Computed values

Task: estimate the rev-vdW-DF2//r²SCAN+rVV10 result for the reaction Hf(OtBu)4 → C16H35HfO4* + H* (by C-H scission; Hf(OtBu)4 = tetrakis(tert-butoxo)hafnium) at a full inhibitor layer of 3-hexyne (bound by hexyne → C6H9* + ½ H2; 3.4 per nm²), less one molecule per cell, on W (110), bare (in-plane cell area 1.48 nm²) (remark: not checked against measurements; an unconfirmed saddle).
Answer: ETS relative to the separated reactants 0.32 eV and increase in TS energy caused by the inhibitor, relative to the uninhibited surface, each at its best site 2.55 eV

Task: estimate the CCSD(T)//ωB97X-D3(BJ) result for the gas-phase dissociative electron attachment e⁻ + Rh(chd) → Rh⁻ + chd (chd: 1,3-cyclohexadiene) (remark: not checked against measurements; some of this molecule's thresholds have a large triples correction; an atom's spin-orbit lowering may be too small).
Answer: thermochemical threshold Eth(0 K) 0.99 eV